According to hybrid DFT (HSE06), Si_N in gallium mononitride (charge 0, spin 1/2, about C1 symmetry, nucleus: Ga with 3 N at 1.93 to 1.96 Å and 1 Si at 2.23 Å, 2.23 Å from the atom with the most spin) (remark: the isotropic part lacks core polarization) has an isotropic ⁶⁹Ga hyperfine coupling a of 35.8 MHz and an axial ⁶⁹Ga hyperfine coupling b (A∥ = a + 2b) of 15.9 MHz.